Simulation summary

formula  symmetry  functional  result
PtNi2Cu3Al6  Fmm2  AM05  density of states within about 0.4 eV of the Fermi level 0.244 states/eV per atom
Cr2Co5Ir  I4/mmm  MACE-MPA-0 (machine-learned potential)  elastic Debye temperature 532.5 K